DFT results

scalar-relativistic r2SCAN predicts that the lithium–neon neutral-atom pair in isolation (lowest-lying state found, unrestricted orbitals) has a net number of unpaired spins (1.2 Å apart) of 1, a net number of unpaired spins (1.3 Å apart) of 1, a net number of unpaired spins (1.4 Å apart) of 1, a net number of unpaired spins (1.5 Å apart) of 1, a net number of unpaired spins (1.6 Å apart) of 1 and a net number of unpaired spins (1.8 Å apart) of 1. PBE0-D3(BJ) gives gaseous Mg(acac)2(CO) (acac: acetylacetonato) a Mg-O distance (centre to ligand) of 1.949 Å, a Mg-C distance (centre to ligand) of 2.943 Å, an intrinsic atomic orbital charge on the central Mg of 1.65 e and a Bader charge on the central Mg of 1.77 e. r2SCAN on HSE06 geometries gives interstitial C in zinc-blende GaAs [F-43m] (charge 0, spin 1, about Cs symmetry, nucleus: As with 4 Ga at 2.43 to 2.45 Å, 3.48 Å from the atom with the most spin, mean of 4 alike) a quadrupole coupling eQVzz/h of ⁷⁵As of -14.8 MHz and a net spin on the atom (in its Voronoi cell) of 0.031 electrons. LDA on r2SCAN+rVV10 geometries predicts that a free-standing (101) film of 8 cation layers cut from polar orthorhombic (Pca21) Hf0.5Zr0.5O2 (polar axis c, Hf and Zr in alternate planes, 1×2 cell, with 3 × (OH⁻ added on the positive face and H⁺ added on the negative face) per 74 Å² cell) (remark: not checked against measurements; sensitive to the arrangement of H) has a vacuum level at the polarization's positive face minus that at its negative face of 0.87 eV. ωB97X-D3(BJ) gives gaseous SnH3(iPr)⁻ (doublet, anion of: trihydrido(isopropyl)tin) (remark: the ion is at best metastable) a largest H-Sn-H angle of 163 degrees. DFT-r2SCAN predicts that Fe diffusing interstitially in InGaZnO4 [P2/m, #10] (with its cations ordered, path: the lowest for long-range travel along one line, charge +2) (remark: a rival form or path lies close; the supercell may bias an open shell's anisotropy; a doubtful electronic state; it may have changed its form; not checked against measurements) has a migration barrier at +2% biaxial strain in the (001) plane of 0.514 eV. HSE06-D3(BJ)//r2SCAN+rVV10 gives the etch step *NH2 + *NH → *N + NH3(g) (NH3 forming from NH2 and a neighbouring NH; once the site has reacted with 3 HF) on (10-10)-oriented AlN with a clean surface (in-plane supercell area: 0.93 nm2) (remark: not checked against measurements; a better way to the gas may need less) a desorption energy of the gaseous product of 2.15 eV. DFT-PBEsol predicts that P randomly substituted for Mo in Mo [Im-3m, #229] (concentration of 12.0 per 100 host sites) has a typical distance from P to the nearest P of 3.16 Å, a typical distance from P to the nearest Mo of 2.53 Å and a typical distance from Mo to the nearest Mo of 2.65 Å. DFT-HSE06 predicts that F on C's site next to a vacancy of Si in 4H-SiC [P63mc] (4H polytype, charge +1, spin 1, on the hexagonal site of Si and the quasi-cubic site of C, about Cs symmetry, nucleus: Si with 4 C at 1.83 to 1.91 Å, 1.83 Å from the atom with the most spin, mean of 2 alike, the higher in isotropic coupling's size of 2 such) (remark: the isotropic part lacks core polarization) has an isotropic ²⁹Si hyperfine coupling a of 12.9 MHz and an axial ²⁹Si hyperfine coupling b (A∥ = a + 2b) of 0.11 MHz. HSE06 + one-dimensional multiphonon theory predicts that Cr on Hf's site in monoclinic HfO2 [P21/c] (net spin 2 μB at charge +2 and 1 μB at charge +1) (remark: the same atoms are lower as another defect; the host also self-traps holes; such values missed their lab check badly, and real capture can be far faster) has a direct multiphonon capture cross-section at 300 K (hole capture at charge +1) of 8.7e-20 cm², a direct multiphonon capture cross-section at 150 K (hole capture at charge +1) of 1e-21 cm², a direct multiphonon capture cross-section at 450 K (hole capture at charge +1) of 6.7e-19 cm², a direct multiphonon capture coefficient at 300 K (hole capture at charge +1) of 5.7e-13 cm³/s and an activation energy of the capture cross-section near 300 K (hole capture at charge +1) of 0.15 eV. DFT-PBEsol gives the band of the twist of CH2 bonded to C and N (3 modes per cell) at the reacting site after the step Si-H* + Hf(NEtMe)4 → Si-Hf(NEtMe)3* + HNEtMe on H-passivated Si(111) surface with one H bonded to each top-layer Si (slab model with a cell area of 1.2 nm²) (remark: not checked against measurements; the product may have lower forms) an infrared intensity (per cell, field normal to the surface) of 1.1 km/mol. r2SCAN+rVV10 predicts that the band of the N-H stretch of weakly hydrogen-bonded NH bonded to two Si (one mode per cell) at the reacting site after the step N-H* + SiMe3(NMe2) → N-SiMe3* + HNMe2 on α-cristobalite SiO2(101) surface with 4.9 NH2/nm² (slab model with a cell area of 1.6 nm²) (remark: not checked against measurements; one of several forms of this termination; the product may have lower forms) has an infrared intensity (per cell, field normal to the surface) of 3.5 km/mol. DFT-PBEsol gives the δ-Ni2Si(010) / 4 atomic planes of hcp Ru(0001) / δ-Ni2Si(010) junction (bottom-to-top order, 2:11:2 commensurate interface supercell (surface cells per layer), max. strain 2.3%, layer-to-layer twist of close-packed rows 1°, then 1°) (remark: the same calculation in r2SCAN missed its lab check; an idealized interface) a work of adhesion (between the Ru and the upper Ni2Si) of 4.54 J/m². optB88-vdW//PBE0-D3(BJ) predicts that the gas-phase reaction CH2CNH → CH2CN + H has a reaction enthalpy at 298 K of 300.3 kJ/mol. r2SCAN+rVV10 predicts that the reaction O-H* + HfCpCl3 → O-HfCl3* + CpH (HfCpCl3 = trichloro(cyclopentadienyl)hafnium) on a-Al2O3 with a surface OH coverage of 7.2 per nm² (1.11 nm² periodic slab model) (remark: this method missed its lab check on barriers; a higher saddle may lie on the way; one patch of a glass that a learned potential made; other bonds change too; the slab has a lower form) has a transition-state energy (relative to the separated reactants) of -0.72 eV. r2SCAN+rVV10 gives one Mn atom on free-standing monolayer h-BN with a single N vacancy (remark: not checked against measurements; the top is a crossing of two electronic states; assumes that the spin changes freely) a barrier to pass through the sheet from where it lands (from above) of 2.90 eV and a barrier to pass through the sheet from where it lands (from below) of 2.90 eV. r2SCAN on r2SCAN+rVV10 geometries predicts that a C atom (bonded to H, N and 2 C) of gaseous isopropylamine (iPrNH2) (gas phase, single molecule) has a Bader charge of C (ground state) of 0.40 e and a Bader charge of C (with the core hole, counting its charge) of -0.74 e. B2GP-PLYP-D3(BJ)//ωB97X-D3(BJ) predicts that the reaction Ir(CO)(NH3)(g) → Ir(CO)(g) + NH3(g) (remark: not checked against measurements) has a bond dissociation energy at 0 K of 1.83 eV. HSE06 ΔSCF on r2SCAN geometries predicts that an O atom (neighbours Zn at 1.91 Å (which has 4 O), In at 2.11 Å (5 O), In at 2.14 Å (6 O), Zn at 2.26 Å (5 O)) in amorphous oxide with a metal composition of In:Ga:Zn = 4:2:3 (undefected host, quenched structure no. 5) (remark: not checked against measurements; a learned potential made the glass) has a core-level O 1s binding-energy shift (relative to its element's mean in the defect-free film) of -0.26 eV. DFT-PBEsol predicts that a vacancy–Y defect pair (V_La–Y_La) in hexagonal La2O3 [P-3m1, #164] (in the lowest-energy configuration along its migration path) (remark: a rival form or path lies close; not checked against measurements) has a lowest principal value of the elastic dipole (positive if it expands the crystal) (charge -3, Fermi level at the valence band top) of 2.0 eV, a middle principal value of the elastic dipole (positive if it expands the crystal) (charge -3, Fermi level at the valence band top) of 2.9 eV and a highest principal value of the elastic dipole (positive if it expands the crystal) (charge -3, Fermi level at the valence band top) of 4.1 eV. r2SCAN-D4//ωB97X-D3(BJ) predicts that the gas-phase dissociative ionization e⁻ + SeH(tBu) → Se(tBu)⁺ + H + 2 e⁻ (remark: not checked against measurements) has a thermochemical threshold energy at 0 K of 11.50 eV. ωB97M-V/SMD//B3LYP-D4 with 12 explicit outer waters predicts that [Zn(C2O4)2(H2O)]2- in aqueous media (trigonal bipyramidal, singlet, ligand bound by 4 carboxyl O; ligand, in any protonation state: oxalate) has a total intrinsic atomic orbital charge on the outer waters of -0.41 e. ωB97M-V//ωB97X-D3(BJ) predicts that the gas-phase dissociative electron attachment e⁻ + GePhCl3 → GePhCl2 + Cl⁻ (remark: not checked against measurements) has a thermochemical threshold energy at 0 K of 0.39 eV. scalar-relativistic r2SCAN gives the aluminum–bismuth neutral-atom pair in isolation (lowest-lying electronic state obtained) a highest occupied orbital energy (1.2 Å apart) of -6.69 eV, a highest occupied orbital energy (1.3 Å apart) of -6.51 eV, a highest occupied orbital energy (1.4 Å apart) of -6.33 eV, a highest occupied orbital energy (1.5 Å apart) of -6.15 eV, a highest occupied orbital energy (1.6 Å apart) of -5.96 eV and a highest occupied orbital energy (1.8 Å apart) of -5.60 eV. DFT-r2SCAN predicts that a Zn atom (bonded to 4 O; 2.48 Å from the defect) at interstitial H (charge +1; as a hydroxyl; nearest metals Zn at 2.4 Å, Zn at 2.5 Å, In at 2.5 Å, Zn at 2.5 Å and Ga at 2.6 Å) in amorphous oxide with a metal composition of In:Ga:Zn = 5:1:6 (remark: such values missed their lab check; a learned potential made the glass) has a quadrupole coupling C_Q of ⁶⁷Zn of 25.5 MHz and a field-gradient asymmetry η of 0.39. DFT-r2SCAN predicts that an O vacancy in a stack of monoclinic HfO2(010) sandwiched between W(110) electrodes, with an excess of 5.6 O per nm² (d = 1.9 Å from the electrode's outermost plane, interface 2, 2 Hf + 1 W coordination, 9.4×10¹³ cm^-2) (remark: one site in one model; only its sign was checked against measurements) has a shift of the electron barrier (positive if the effective work function rises) of -0.09 eV. r2SCAN+rVV10 predicts that (cyclopentadienyl)tris(dimethylamido)hafnium adsorbed on a full inhibitor layer of butyl(dimethylamino)dimethylsilane (bound by SiMe2(nBu)(NMe2) → SiC8H20N* + ½ H2; 2.0 per nm²) on W(110) (clean surface) (1.48 nm² periodic slab model) has a shortest distance from the molecule's H to an inhibitor's H of 2.19 Å, a height of the precursor's Hf above the undisturbed layer's top heavy atom of 0.1 Å and a net Bader charge of the adsorbed molecule of 0.02 e. RPBE on r2SCAN+rVV10 geometries predicts that a shorted capacitor of tetragonal (P4mm) BaTiO3 (001) between Ir(001) electrodes (17 cation planes thick, ending in BaO, fcc Ir strained to fit the film, abrupt single-domain model) (remark: the same calculation in r2SCAN+rVV10 missed its lab check; carriers spilled into the film in r2SCAN+rVV10, so barriers and fields reflect a pinned band edge, not the interface; includes any change in the interface's bonding) has a change in the electron barrier on polarization switching (pointing away from the electrode minus toward it) of -0.92 eV. binary-encounter-Bethe (BEB) theory on Hartree-Fock orbitals with an ωB97M-V threshold gives gaseous BCl2I (name: dichloroiodoborane) (remark: not checked against measurements) a peak total electron-impact ionization cross section of 12.5 Å² and an electron energy at the peak of the ionization cross section of 64 eV. r2SCAN+rVV10 predicts that the ligand transfer F* + TiCl4 → Cl* + TiFCl3, which hands Cl to a top Al atom (originally bonded to 6 F) on α-AlF3(01-12) at its sixfold-coordinated site (in-plane supercell area: 1.92 nm2) has a zero-point correction to the activation barrier (from the adsorbed state) of -0.03 eV, a zero-point correction to the transition-state energy (relative to the separated reactants) of 0.02 eV, a zero-point correction to the adsorption energy before reaction of 0.05 eV and a zero-point correction to the reaction energy (from the separated reactants to the separated products) of -0.01 eV. rev-vdW-DF2 with HSE06 band edges predicts that an Ag interstitial (Ag_i) in cubic diamond (C) (each chemical potential set to the energy per atom of the pure element) (remark: a lower state may be missing; not converged with the cell's size; not checked against measurements) has a formation energy with Fermi level in mid gap of 24.39 eV and a most stable charge with Fermi level in mid gap of 0.00 e. optB88-vdW//rev-vdW-DF2 gives the reaction Rh(C2H4)2(acac)(g) + 5/2 H2(g) → Rh(s) + 2 C2H4(g) + 2 CO(g) + 3 CH4(g) (acac: acetylacetonate) (remark: this method missed its lab check, putting depositions too far uphill) an electronic reaction energy of 0.05 eV, a reaction free energy with each gas at 1 bar (200 °C) of -2.69 eV, a reaction free energy with each gas at 1 bar (300 °C) of -3.26 eV and a reaction free energy with each gas at 1 bar (400 °C) of -3.82 eV.